* RuO2 (P4_2/mnm, #136), cleavage along the (100) plane, rutile form, two oxygen-terminated surfaces, layer spacing at the cut 0.50 Å before cleavage: r2SCAN+rVV10 on r2SCAN geometries (remark: not checked against measurements; alternating moments, which are left out, would lower it) rigid work of separation (both faces together, unrelaxed) 4.94 J/m², peak traction (in rigid separation, estimated at r2SCAN's peak opening) 39.3 GPa
* CuZn (Pm-3m, #221), cleavage along the (111) plane, split across an interplanar gap of 0.84 Å, exposing zinc on one face and copper on the opposite face: r2SCAN+rVV10 on r2SCAN geometries (remark: not checked against measurements) rigid work of separation (both faces together, unrelaxed) 4.15 J/m², peak traction (in rigid separation, estimated at r2SCAN's peak opening) 21.0 GPa
* CoAl (Pm-3m, #221), cleavage along the (111) plane, split across an interplanar gap of 0.81 Å, exposing aluminum on one face and cobalt on the opposite face: PBEsol on rescaled r2SCAN geometries (remark: not checked against measurements; alternating moments, which are left out, would lower it) rigid work of separation (both faces together, unrelaxed) 6.24 J/m², peak traction (in rigid separation, estimated at r2SCAN's peak opening) 36.4 GPa